[PBEsol] amorphous SiO2 with 4.1 OH per nm², band of the O-H stretch of hydrogen-bonded OH bonded to Si (the higher in wavenumber of 2 such; one mode per cell) at the reacting site after the step O-H* + O-Ru(C5H5)* → (O)2Ru* + CpH (earlier: RuCp2 binds at O-H and loses Cp as CpH), 1.5 nm² cell (remark: such values missed their lab check in r2SCAN+rVV10; one small patch, and a learned potential made the glass; the product may have lower forms): harmonic wavenumber = 3475 cm-1